BiPO4 (space group I41/amd) was studied in r2SCAN shifted to the HSE06 gap, where its onset of direct absorption at 1 per μm equals 6.04 eV, its calculated onset above band gap equals 0.14 eV, its onset of direct absorption at 10 per μm equals 6.05 eV, its direct absorption at 589 nm equals 0.00 per μm and its efficiency of an ideal solar cell 0.5 μm thick by direct absorption equals 0.0 %.

RbGeH2 (space group No. 5) was studied in r2SCAN+rVV10 shifted to the HSE06 gap, where its onset of direct absorption at 1 per μm equals 2.82 eV, its calculated onset above band gap equals 0.10 eV, its onset of direct absorption at 10 per μm equals 3.16 eV, its direct absorption at 589 nm equals 0.00 per μm and its efficiency of an ideal solar cell 0.5 μm thick by direct absorption equals 6.3 %.

Within r2SCAN+rVV10 shifted to the HSE06 gap, C12H8Cl2N4Ni (space group Fdd2) is found to have an onset of direct absorption at 1 per μm of 3.92 eV, a calculated onset above band gap of 0.52 eV, an onset of direct absorption at 10 per μm of 4.85 eV, a direct absorption at 589 nm of 0.00 per μm and an efficiency of an ideal solar cell 0.5 μm thick by direct absorption of 0.2 %.

Within r2SCAN shifted to the HSE06 gap, HgCd(CO3)2 (space group No. 15) is found to have an onset of direct absorption at 1 per μm of 4.03 eV, a calculated onset above band gap of 0.82 eV, an onset of direct absorption at 10 per μm of 5.10 eV, a direct absorption at 589 nm of 0.00 per μm and an efficiency of an ideal solar cell 0.5 μm thick by direct absorption of 0.3 %.

KHgBrF2 (space group No. 11) was studied in r2SCAN+rVV10 shifted to the HSE06 gap, where its onset of direct absorption at 1 per μm equals 3.95 eV, its calculated onset above band gap equals 0.26 eV, its onset of direct absorption at 10 per μm equals 4.62 eV, its direct absorption at 589 nm equals 0.00 per μm and its efficiency of an ideal solar cell 0.5 μm thick by direct absorption equals 0.1 %.

Within r2SCAN+U shifted to the HSE06 gap, Zn2FeCr3O8 (space group No. 166) is found to have an onset of direct absorption at 1 per μm of 3.49 eV, a calculated onset above band gap of 0.11 eV, an onset of direct absorption at 10 per μm of 4.54 eV, a direct absorption at 589 nm of 0.00 per μm and an efficiency of an ideal solar cell 0.5 μm thick by direct absorption of 1.3 %.

NH4LuP2O7 (space group No. 14) was studied in r2SCAN shifted to the HSE06 gap, where its onset of direct absorption at 1 per μm equals 7.75 eV, its calculated onset above band gap equals 0.79 eV, its onset of direct absorption at 10 per μm equals 8.86 eV, its direct absorption at 589 nm equals 0.00 per μm and its efficiency of an ideal solar cell 0.5 μm thick by direct absorption equals 0.0 %.

Co5RhO8 (space group No. 166) was studied in r2SCAN+U shifted to the HSE06 gap, where its onset of direct absorption at 1 per μm equals 3.12 eV, its calculated onset above band gap equals 0.10 eV, its onset of direct absorption at 10 per μm equals 3.45 eV, its direct absorption at 589 nm equals 0.00 per μm and its efficiency of an ideal solar cell 0.5 μm thick by direct absorption equals 3.3 %.

Al2CO (space group No. 33) was studied in r2SCAN shifted to the HSE06 gap, where its onset of direct absorption at 1 per μm equals 4.50 eV, its calculated onset above band gap equals 0.57 eV, its onset of direct absorption at 10 per μm equals 4.81 eV, its direct absorption at 589 nm equals 0.00 per μm and its efficiency of an ideal solar cell 0.5 μm thick by direct absorption equals 0.0 %.

CsNaNpCl6 (space group No. 163) was studied in r2SCAN+rVV10 shifted to the HSE06 gap, where its onset of direct absorption at 1 per μm equals 3.79 eV, its calculated onset above band gap equals 0.03 eV, its onset of direct absorption at 10 per μm equals 4.99 eV, its direct absorption at 589 nm equals 0.00 per μm and its efficiency of an ideal solar cell 0.5 μm thick by direct absorption equals 0.2 %.

Within r2SCAN shifted to the HSE06 gap, LaHfO2N (space group No. 24) is found to have an onset of direct absorption at 1 per μm of 3.94 eV, a calculated onset above band gap of 0.39 eV, an onset of direct absorption at 10 per μm of 4.66 eV, a direct absorption at 589 nm of 0.00 per μm and an efficiency of an ideal solar cell 0.5 μm thick by direct absorption of 0.1 %.

K2LaHoS4 (space group No. 10) was studied in r2SCAN+rVV10 shifted to the HSE06 gap (remark: 4f levels left out), where its onset of direct absorption at 1 per μm equals 3.63 eV, its calculated onset above band gap equals 0.35 eV, its onset of direct absorption at 10 per μm equals 3.89 eV, its direct absorption at 589 nm equals 0.00 per μm and its efficiency of an ideal solar cell 0.5 μm thick by direct absorption equals 0.8 %.

Cs2Li2GeO4 (space group No. 2) was studied in r2SCAN shifted to the HSE06 gap, where its onset of direct absorption at 1 per μm equals 5.78 eV, its calculated onset above band gap equals 0.46 eV, its onset of direct absorption at 10 per μm equals 6.48 eV, its direct absorption at 589 nm equals 0.00 per μm and its efficiency of an ideal solar cell 0.5 μm thick by direct absorption equals 0.0 %.

Ca3Mn2Si3O12 (space group No. 88) was studied in r2SCAN+U shifted to the HSE06 gap, where its onset of direct absorption at 1 per μm equals 2.99 eV, its calculated onset above band gap equals 0.01 eV, its onset of direct absorption at 10 per μm equals 4.42 eV, its direct absorption at 589 nm equals 0.00 per μm and its efficiency of an ideal solar cell 0.5 μm thick by direct absorption equals 3.0 %.

lithium formate monohydrate (CH3LiO3) was studied in r2SCAN+rVV10 shifted to the HSE06 gap, where its onset of direct absorption at 1 per μm equals 7.27 eV, its calculated onset above band gap equals 0.05 eV, its onset of direct absorption at 10 per μm equals 7.65 eV, its direct absorption at 589 nm equals 0.00 per μm and its efficiency of an ideal solar cell 0.5 μm thick by direct absorption equals 0.0 %.

Within r2SCAN+U+rVV10 shifted to the HSE06 gap, Fe2(C2O4)(HPO4)2·4H2O (space group No. 14) is found to have an onset of direct absorption at 1 per μm of 4.05 eV, a calculated onset above band gap of 0.01 eV, an onset of direct absorption at 10 per μm of 4.15 eV, a direct absorption at 589 nm of 0.00 per μm and an efficiency of an ideal solar cell 0.5 μm thick by direct absorption of 0.0 %.

Within r2SCAN+rVV10 shifted to the HSE06 gap, CeS2Cl5 (space group No. 1) is found to have an onset of direct absorption at 1 per μm of 3.53 eV, a calculated onset above band gap of 0.35 eV, an onset of direct absorption at 10 per μm of 5.05 eV, a direct absorption at 589 nm of 0.00 per μm and an efficiency of an ideal solar cell 0.5 μm thick by direct absorption of 1.3 %.

Ca5PdO6 (space group No. 12) was studied in r2SCAN shifted to the HSE06 gap, where its onset of direct absorption at 1 per μm equals 3.08 eV, its calculated onset above band gap equals 0.02 eV, its onset of direct absorption at 10 per μm equals 3.10 eV, its direct absorption at 589 nm equals 0.00 per μm and its efficiency of an ideal solar cell 0.5 μm thick by direct absorption equals 1.6 %.

Mg2HF3 (space group No. 38) was studied in r2SCAN shifted to the HSE06 gap, where its onset of direct absorption at 1 per μm equals 7.29 eV, its calculated onset above band gap equals 0.00 eV, its onset of direct absorption at 10 per μm equals 7.80 eV, its direct absorption at 589 nm equals 0.00 per μm and its efficiency of an ideal solar cell 0.5 μm thick by direct absorption equals 0.0 %.

BaCrP2O7 (space group No. 2) was studied in r2SCAN+U shifted to the HSE06 gap, where its onset of direct absorption at 1 per μm equals 4.75 eV, its calculated onset above band gap equals 0.08 eV, its onset of direct absorption at 10 per μm equals 7.60 eV, its direct absorption at 589 nm equals 0.00 per μm and its efficiency of an ideal solar cell 0.5 μm thick by direct absorption equals 0.0 %.

Cu2BeSiS4 (space group I-42m) was studied in r2SCAN shifted to the HSE06 gap, where its onset of direct absorption at 1 per μm equals 2.91 eV, its calculated onset above band gap equals 0.20 eV, its onset of direct absorption at 10 per μm equals 4.00 eV, its direct absorption at 589 nm equals 0.00 per μm and its efficiency of an ideal solar cell 0.5 μm thick by direct absorption equals 5.1 %.

Within r2SCAN shifted to the HSE06 gap, TlVO3 (space group Pbcm) is found to have an onset of direct absorption at 1 per μm of 4.11 eV, a calculated onset above band gap of 0.08 eV, an onset of direct absorption at 10 per μm of 4.22 eV, a direct absorption at 589 nm of 0.00 per μm and an efficiency of an ideal solar cell 0.5 μm thick by direct absorption of 0.0 %.

Rb2AuTaS4 (space group No. 70) was studied in r2SCAN+rVV10 shifted to the HSE06 gap, where its onset of direct absorption at 1 per μm equals 2.93 eV, its calculated onset above band gap equals 0.20 eV, its onset of direct absorption at 10 per μm equals 3.40 eV, its direct absorption at 589 nm equals 0.00 per μm and its efficiency of an ideal solar cell 0.5 μm thick by direct absorption equals 4.9 %.

Ca2Cu3O5 (space group No. 71) was studied in r2SCAN shifted to the HSE06 gap, where its onset of direct absorption at 1 per μm equals 3.10 eV, its calculated onset above band gap equals 0.51 eV, its onset of direct absorption at 10 per μm equals 3.32 eV, its direct absorption at 589 nm equals 0.00 per μm and its efficiency of an ideal solar cell 0.5 μm thick by direct absorption equals 2.8 %.

Within r2SCAN+rVV10 shifted to the HSE06 gap, C13H9N3O4Se (space group P-1) is found to have an onset of direct absorption at 1 per μm of 3.16 eV, a calculated onset above band gap of 0.08 eV, an onset of direct absorption at 10 per μm of 3.39 eV, a direct absorption at 589 nm of 0.00 per μm and an efficiency of an ideal solar cell 0.5 μm thick by direct absorption of 3.0 %.

C5H5BO4 (space group No. 14) was studied in r2SCAN+rVV10 shifted to the HSE06 gap, where its onset of direct absorption at 1 per μm equals 3.51 eV, its calculated onset above band gap equals 0.01 eV, its onset of direct absorption at 10 per μm equals 3.68 eV, its direct absorption at 589 nm equals 0.00 per μm and its efficiency of an ideal solar cell 0.5 μm thick by direct absorption equals 1.2 %.

CdGa2SiO6 (space group C2/c) was studied in r2SCAN shifted to the HSE06 gap, where its onset of direct absorption at 1 per μm equals 4.18 eV, its calculated onset above band gap equals 0.17 eV, its onset of direct absorption at 10 per μm equals 5.66 eV, its direct absorption at 589 nm equals 0.00 per μm and its efficiency of an ideal solar cell 0.5 μm thick by direct absorption equals 0.0 %.

Within r2SCAN+rVV10 shifted to the HSE06 gap, LaI2F (space group P63/mmc) is found to have an onset of direct absorption at 1 per μm of 3.74 eV, a calculated onset above band gap of 0.04 eV, an onset of direct absorption at 10 per μm of 4.25 eV, a direct absorption at 589 nm of 0.00 per μm and an efficiency of an ideal solar cell 0.5 μm thick by direct absorption of 0.4 %.

Na3Ag2Br5 (space group No. 139) was studied in r2SCAN+rVV10 shifted to the HSE06 gap, where its onset of direct absorption at 1 per μm equals 4.32 eV, its calculated onset above band gap equals 1.59 eV, its onset of direct absorption at 10 per μm equals 4.46 eV, its direct absorption at 589 nm equals 0.00 per μm and its efficiency of an ideal solar cell 0.5 μm thick by direct absorption equals 0.0 %.

Within r2SCAN shifted to the HSE06 gap, CsLiP2O6 (space group Fdd2) is found to have an onset of direct absorption at 1 per μm of 8.16 eV, a calculated onset above band gap of 0.88 eV, an onset of direct absorption at 10 per μm of 9.14 eV, a direct absorption at 589 nm of 0.00 per μm and an efficiency of an ideal solar cell 0.5 μm thick by direct absorption of 0.0 %.

Within r2SCAN shifted to the HSE06 gap, RbZnInO3 (space group No. 11) is found to have an onset of direct absorption at 1 per μm of 2.98 eV, a calculated onset above band gap of 0.11 eV, an onset of direct absorption at 10 per μm of 4.24 eV, a direct absorption at 589 nm of 0.00 per μm and an efficiency of an ideal solar cell 0.5 μm thick by direct absorption of 4.5 %.

CsTa3O6(SeO3)2 (space group P-3m1) was studied in r2SCAN shifted to the HSE06 gap, where its onset of direct absorption at 1 per μm equals 4.66 eV, its calculated onset above band gap equals 0.48 eV, its onset of direct absorption at 10 per μm equals 4.84 eV, its direct absorption at 589 nm equals 0.00 per μm and its efficiency of an ideal solar cell 0.5 μm thick by direct absorption equals 0.0 %.